Simulation summary

Crystal & Space group & Method & Result \\
\hline
Al2V3C & P4132, #213 & PBEsol & D(E) averaged from about 0.4 eV below to about 0.4 eV above EF 0.534 states/eV per atom \\
CdMg5YLa & P4/mmm, #123 & PBEsol & calculated bandgap 0.0 eV \\